First-principles data

formula, symmetry, case, method, remark, result
C15 Cr2Ti, -, at 12 GPa, WC, -, mean density of states in a window of roughly ±0.2 eV centred on EF 0.526 states/eV per atom
WHfB2, Amm2, -, PBEsol, -, mean density of states in a window of roughly ±0.2 eV centred on EF 0.174 states/eV per atom
ZnAgGd2, P4/mmm, -, r2SCAN, -, mean density of states in a window of roughly ±0.2 eV centred on EF 0.723 states/eV per atom; Fermi-surface average of vF 3.492 10⁵ m/s; electron spin polarization in an energy window around EF 17.21 %; highest spin moment of any atom 6.949 Bohr magnetons
hexagonal Cr2N, -, at 12 GPa, PBEsol, -, mean density of states in a window of roughly ±0.2 eV centred on EF 1.000 states/eV per atom
NiW2TiSi4, Pm, -, LDA, -, mean density of states in a window of roughly ±0.2 eV centred on EF 0.648 states/eV per atom
Al3CoW2, R-3m, +1.5% biaxial strain in the (0001) plane, r2SCAN, -, mean density of states in a window of roughly ±0.2 eV centred on EF 0.285 states/eV per atom; strain-induced change in total energy 7.856 meV/atom; mean in-plane stress σ∥ (positive = tensile) 6.252 GPa
Pt2Fe3, P6_3/mmc, -, vdW-DF-C09, -, mean density of states in a window of roughly ±0.2 eV centred on EF 0.973 states/eV per atom; electron spin polarization in an energy window around EF -82.88 %; highest spin moment of any atom 3.171 Bohr magnetons
Fe2YLaCGe2, Cm, -, SCAN+rVV10, -, mean density of states in a window of roughly ±0.2 eV centred on EF 0.487 states/eV per atom
Al5PtCoTa, Pmm2, -, HSE06, -, mean density of states in a window of roughly ±0.2 eV centred on EF 0.287 states/eV per atom; G_Hill 82.34 GPa; VRH Young's modulus 210.0 GPa; Poisson's ratio (Hill) 0.275; isotropic aggregate VP 5.684 km s⁻¹; transverse wave speed cT in a polycrystalline solid 3.166 km s⁻¹
ZnNiRhTa, I-4m2, -, r2SCAN, "doubtful: the average over energy may be far from the value at the Fermi level itself, and can even change the other way", mean density of states in a window of roughly ±0.2 eV centred on EF 0.527 states/eV per atom; Fermi-surface average of vF 1.621 10⁵ m/s
WRb2Br2I4, I4/mmm, -, r2SCAN, "doubtful: a missing or small moment may come from starting with too little spin, or none", mean density of states in a window of roughly ±0.2 eV centred on EF 1.125 states/eV per atom
Ag2Au7, P-31m, -, PBEsol, -, mean density of states in a window of roughly ±0.2 eV centred on EF 0.254 states/eV per atom
Sn3Ga2Cd2, P-1, -, r2SCAN, -, mean density of states in a window of roughly ±0.2 eV centred on EF 0.372 states/eV per atom
Ga4Cd5Au, R-3m, -, r2SCAN, -, mean density of states in a window of roughly ±0.2 eV centred on EF 0.308 states/eV per atom
GaIn2Zr, I4/mmm, -, OFR2, -, mean density of states in a window of roughly ±0.2 eV centred on EF 0.300 states/eV per atom; Fermi-surface average of vF 7.238 10⁵ m/s
PdMnCo2, P4/nmm, -, MS1, -, mean density of states in a window of roughly ±0.2 eV centred on EF 0.911 states/eV per atom; electron spin polarization in an energy window around EF 17.03 %; highest spin moment of any atom 2.657 Bohr magnetons